Simulation summary

Q: What does MACE-MPA-0 (machine-learned potential) give for the (11-20) Ga2CO surface (P3m1) (thickness t = 6.7 Å)?
A: The surface energy is 0.78 J/m2.

Q: What does DFT (r2SCAN) give for the (110) surface of Li2AuGa (F-43m) (4.4 Å film)?
A: The surface energy is 0.76 J/m2.

Q: What does SevenNet-l3i5 (machine-learned potential) give for the (001) rock-salt tin selenide surface (thickness t = 14.9 Å)?
A: The surface energy is 0.16 J/m2.

Task: estimate the DFT (PBE) result for the (010) ZnTiMoO6 surface (Cm) (thickness t = 3.7 Å) (remark: doubtful: it includes the strain energy of another functional's geometry).
Answer: surface energy 0.39 J/m2

Task: estimate the optB88-vdW result for the (001) tetragonal tungsten disilicide surface (I4/mmm) (thickness t = 15.6 Å) (remark: doubtful: it includes the strain energy of another functional's geometry).
Answer: surface energy 2.50 J/m2

Task: estimate the DFT (PBE) result for the (001) C54 titanium digermanide surface (thickness t = 11.0 Å).
Answer: surface energy 1.51 J/m2

Task: estimate the DFT (PBEsol) result for the (001) Ti2Pd3 surface (Cmcm) (thickness t = 4.6 Å).
Answer: surface energy 1.73 J/m2

Q: What does WC give for the (010) Pt2AuAg surface (C2/m) (thickness t = 8.4 Å) (remark: doubtful: it includes the strain energy of another functional's geometry)?
A: The surface energy is 1.80 J/m2.